Simulation summary

| Formula | Symmetry | Method | Result |
|---|---|---|---|
| Ce₃Nd₄PmN₈ | R3̄m, No. 166 | DFT (r2SCAN) | volume 16.7 Å^3/atom |
| YScSe₃ | C2, No. 5 | r2SCAN+rVV10 | elastic constant C11 100 GPa; elastic constant C12 23.7 GPa; elastic constant C13 30.8 GPa; elastic constant C22 102 GPa; elastic constant C23 28.8 GPa; elastic constant C33 87.5 GPa |
| ordered CuGa₀.₅Al₀.₅S₂ | I4̄, No. 82 | DFT (r2SCAN) | minimum Al–S interatomic distance 2.27 angstrom; minimum Ga–S interatomic distance 2.29 angstrom; minimum Cu–S interatomic distance 2.30 angstrom |
| Cu₁₄AuAs | Amm2, No. 38 | DFT (r2SCAN) | occupation n_4p per As atom 3.9; As 4p-band center vs. EF (occupied states) -5.02 eV |
| BaSrGeO₄ | P2₁2₁2₁, No. 19 | hybrid DFT (HSE06) | calculated energy gap 5.83 eV |
| CaTlH | P4/nmm | DFT (r2SCAN) | reflectance at 450 nm 61 %; reflectance at 550 nm 60 %; reflectance at 633 nm 55 %; reflectance at 650 nm 55 % |
| NaTl₂TiBr₆ | P1̄, No. 2 | r2SCAN+U+rVV10 | density-of-states mass of conduction electrons 2.6 m₀; CB effective density of states at 300 K 1.1e+20 cm⁻³; energy difference from the first conduction band to the next with the same spin 0.01 eV; E_CBM(opposite spin) − E_CBM 0.64 eV; hole mass 3.5 m₀; valence-band density-of-states effective mass 3.7 m₀ |
| RbNaTlSb | R3m, No. 160 | r2SCAN+rVV10 | rubidium electric field gradient (Vzz) -2.96 ×10²¹ V/m²; asymmetry parameter of the electric field gradient at Rb 0.00; magnitude of e²qQ/h at the Rb site 9.57 MHz; highest Rb NQR frequency 4.79 MHz; sodium electric field gradient (Vzz) 1.78 ×10²¹ V/m²; asymmetry parameter of the electric field gradient at Na 0.00 |
| La₅RuSn₃ | P6₃/mcm, No. 193 | DFT (r2SCAN) | interband imaginary permittivity ε″ at 0.5 eV 62; interband imaginary permittivity ε″ at 0.75 eV 37; interband imaginary permittivity ε″ at 1 eV 24; interband imaginary permittivity ε″ at 1.25 eV 23; interband imaginary permittivity ε″ at 1.5 eV 21; interband imaginary permittivity ε″ at 2 eV 18 |
| Na₂Pb₃NpS₆ | C2/m, No. 12 | r2SCAN+rVV10 | electron m* (∥ a) 4.0 m₀; electron effective mass perpendicular to the ab plane 9.8 m₀; effective electron mass in the b direction 16 m₀ |
| NaMgIn(SO₄)₃ | R3c, No. 161 | DFT (r2SCAN) | sulfur electric field gradient (Vzz) -1.86 ×10²¹ V/m²; asymmetry parameter of the electric field gradient at S 0.47; magnitude of e²qQ/h at the S site 3.12 MHz; highest S NQR frequency 1.61 MHz |
| RbSO2Br | Pmmn | DFT (r2SCAN) | r²SCAN bandgap excluding SOC 2.00 eV |